First-principles data

* bare Cu(111), reaction Hf(NMe2)4 → Hf(NMe2)3* + NMe2* (Hf(NMe2)4 = tetrakis(dimethylamido)hafnium) at a full inhibitor layer of butanoic acid (bound by nPrCOOH → C4H7O2* + ½ H2; 6.1 per nm²), less one molecule per cell,, 1.48 nm² cell: r2SCAN+rVV10 (remark: a surface atom is drawn up, over an unknown barrier; an unconfirmed saddle; the inhibitors move aside, over an unknown barrier) Bader charge of the reacting Cu atom at the transition state 0.77 e, Bader charge of the reacting Hf atom at the transition state 2.34 e, Bader charge of the reacting N atom at the transition state -1.12 e